GFN1-xTB (tight binding) gives ordered InAs$_{0.75}$Sb$_{0.25}$ [I-42m] a V/N of 29.7 Å3/atom. DFT-PBE gives ordered Ga$_{0.2}$Al$_{0.8}$P [I-4] (remark: doubtful: it includes the strain energy of another functional's geometry) a formation enthalpy of -0.59 eV/atom.